DFT results

a-In–Ga–Zn–O with cation ratio In:Ga:Zn = 1:2:1, In atom (bonded to 6 O at 2.11 to 2.38 Å) (the lower in coupling of 2 such), quenched structure 7, no defects / HSE06 on r²SCAN geometries (remark: such values missed their lab check, which had only other elements; a learned potential made the glass) / C_Q(¹¹⁵In) 147 MHz
elementary step *SiBr₂I → *SiBr₂ + *I over Sc/Si-terminated ScSi(010) (lattice parameters ordered c < a < b) / harmonic transition-state theory on r²SCAN+rVV10//rev-vdW-DF2 (remark: the same calculation in rev-vdW-DF2 missed its lab check on barriers; the saddle is mainly another motion than the bond's breaking; further bonds break past the saddle) / log10(kf/s⁻¹) at 200 °C 11.3 / log10(kf/s⁻¹) at 300 °C 11.5 / log10(kf/s⁻¹) at 400 °C 11.7 / common logarithm of the rate constant of the back reaction in s⁻¹ per site, at 300 °C and unit coverages -1.0
clean β-Ga₂O₃(010) slab, surface Ga atom (bonded to 3 O, and to F of the adsorbate; 0.1 Å below the adsorbate-free surface's top heavy atom) beside reacted hexafluorobutadiene (split into F (on Ga) and C4F5 (on Ga and O)), surface concentration Γ = 0.73 nm⁻² / PBEsol ΔSCF on r²SCAN+rVV10 geometries (remark: its lab check passed, but had no case like this; the surface is metastable, as it has a lower form; other products may be lower) / gallium 2p3/2 core-electron binding energy shift (ΔCEBE) from the same level in the substrate 0.09 eV
one In adatom on freestanding monolayer h-BN with a single V_B, in-plane lattice expanded by 4% biaxially / HSE06+rVV10 on r²SCAN+rVV10 geometries (remark: the same calculation in r2SCAN+rVV10 missed its lab check) / Eb at the lowest-energy site, relative to the free atom (positive = bound) 6.87 eV / energy at the penetration transition state, referenced to the free atom -6.70 eV / most favorable site energy, adatom on the perfect sheet as reference -6.54 eV / ΔETS for passing through the sheet (ref. adatom on pristine sheet) -6.37 eV
CuI* → Cu* + I* on θ-CuAl₂(001) terminated by Al, CH₃-precovered at 6.8 per nm², surface cell area 1.46 nm² / rev-vdW-DF2 (remark: this method missed its lab check on clean surfaces' barriers; the surface itself rearranges; the layer rearranges into a higher form than its reference, and a lower one may exist; an adsorbed atom has sunk below the surface; no saddle, as the path falls straight to the products) / maximum energy along the proposed path relative to the separately adsorbed products 0.25 eV
In-P bond breaking by HF(aq) in InP modeled as an In(OH)₂(H₂O)-PH₂ cluster, 4 additional explicit waters, etchant concentration 1 mol/L, via initial coordination of the entering group to the metal / B3LYP-D4/C-PCM (remark: this method missed its lab check; the metal has fewer neighbors than in many solids, so may react far more easily than its film; the metal may hold too few waters; ωB97M-V's barriers on metals are below measured ones) / Gibbs free energy increase at 25 °C between the two points that define the ωB97M-V barrier 78.0 kJ mol⁻¹
hexagonal gallium mononitride, nearest-neighbor Sn_Ga–V_N pair, lowest-energy configuration for each charge state / HSE06 (remark: not checked against measurements) / relaxation volume ΔV_rel of the +1 charge state, Fermi energy at the valence band edge 5.0 Å^3 / Ω_rel for q = +1 with EF at the conduction-band minimum 11.1 Å^3 / strain derivative of the defect formation energy, dE_f/dε, for biaxial tension in the (001) plane, q = +1, EF at the VBM -97 meV/% / strain sensitivity of the defect formation energy under [100] uniaxial tensile stress, signed minimum over orientations (q = +1, Fermi level at VBM) -73 meV/% / maximum strain derivative of the defect formation energy over orientations, uniaxial tension along [100], charge state +1, Fermi level at the VBM 21 meV/%
indium gallium oxide (amorphous, 1 In per 2 Ga), O atom (bonded to 2 In and 1 Ga at 1.78 to 2.12 Å), quenched structure 8, no defects / r²SCAN (remark: such values missed their lab check; a learned potential made the glass) / ¹⁷O C_Q 5.60 MHz / EFG tensor asymmetry 0.50
α-cristobalite SiO2(101) with 4.9 single silanols per nm², band of the O-H stretch of OH bonded to Hf (the 3rd highest in wavenumber of 3 such; one mode per cell) at the reacting site before the step Hf-O-H* + Ti(OMe)4 → Hf-O-Ti(OMe)3* + MeOH (earlier: HfCl4 binds at O-H and loses Cl as HCl, then H2O replaces the grafted group's Cl with OH, releasing HCl (three times)), 1.6 nm² cell / rev-vdW-DF2 (remark: such values missed their lab check in r2SCAN+rVV10) / harmonic frequency 3683 cm^-1
PCl3 adsorbed on bare monoclinic HfO2(-111), coverage 0.76 per nm², reacted: split into PCl2 (on Hf and O) and Cl (on Hf), 1 P-Cl bond opened / r²SCAN+rVV10 (remark: not checked against measurements; other products may be lower) / reactive adsorption energy from the gas (negative if exothermic) -3.11 eV
cubic HfN (hafnium(III) nitride) (space group No. 225), unsupported 0.23-nm-thick nanosheet with (100) faces, made, 1-atomic-layer slab, [001] transport direction, 300 K / PBEsol on rescaled r²SCAN geometries (remark: not checked against measurements; functionals differ widely on its moments) / ballistic Landauer conductance per unit width at μ − EF = -0.2 eV 2.85 G₀/nm / ballistic Landauer conductance per unit width at μ − EF = -0.1 eV 3.47 G₀/nm / ballistic Landauer conductance per unit width at μ − EF = +0.1 eV 4.63 G₀/nm / ballistic Landauer conductance per unit width at μ − EF = +0.2 eV 5.05 G₀/nm
SiBr₄ + Al(C₂H₅)₃ → SiBr₃CH₂CH₃ + Al(C₂H₅)₂Br TS (ligand exchange, gas phase), along the singlet reaction coordinate / ωB97X-D3(BJ) / interatomic distance R(Al-Br) of the incipient bond 2.49 Å / Mayer bond order of the forming Al-Br bond 0.48
amorphous In-Ga-Zn oxide (In:Ga:Zn = 2:2:1), O atom (of a hydroxyl; neighbours In at 2.09 Å (which has 5 O), In at 2.28 Å (6 O); H at 0.977 Å; 0.98 Å from the defect) at interstitial H (charge +1; as a hydroxyl; nearest metals In at 2.4 Å, In at 2.6 Å, Ga at 2.7 Å, In at 3.1 Å and In at 3.3 Å), 1 eV broadening, energy scale calibrated to ZnO's measured peak / LAK with a full core hole on r²SCAN geometries (remark: such values missed their lab check; a learned potential made the glass; includes a lasting rearrangement of the glass) / O K-edge XANES onset energy at σ = 0.25 Mb 532.58 eV / O K-edge XAS centroid (528–548 eV) 539.35 eV / E_peak (O K-edge XAS, peak 1 of 3) 534.8 eV / O K-edge XAS peak position (peak 2 of 3) 538.4 eV / O K-edge XAS peak energy E_peak (3rd of 3) 547.1 eV
bare Ir(111), band of the symmetric Ir-O stretch of OH bonded to two Ir (one mode per cell) at the reacting site before the step OH* → O* + H* (earlier: OH is adsorbed alone), 1.0 nm² cell / rev-vdW-DF2 (remark: such values missed their lab check in r2SCAN+rVV10) / harmonic frequency 418 cm^-1
gallium zinc oxide (amorphous, 1 Ga per 2 Zn), Zn atom (bonded to 3 O; to 4 O without the defect; 3.94 Å from the defect) at interstitial H (charge -1; as a hydroxyl; nearest metals Ga at 2.5 Å, Zn at 2.6 Å, Zn at 2.7 Å, Zn at 2.8 Å and Ga at 2.8 Å) / LAK on r²SCAN geometries (remark: such values missed their lab check; a learned potential made the glass; metals trap two of the electrons, and in HSE06 such forms are almost never as stable as charge +1) / zinc-67 quadrupolar coupling C_Q 38.9 MHz
cubic Mo (molybdenum) (space group No. 229), sulfur atoms randomly occupying molybdenum lattice sites, mean over directions with stationary atoms, 6.0 defects for every 100 sites of the host lattice / LDA + Kubo-Greenwood on PBEsol geometries / ρ0 49.1 μΩ cm / residual electrical resistivity normalized by defect concentration 8.2 μΩ cm per % of sites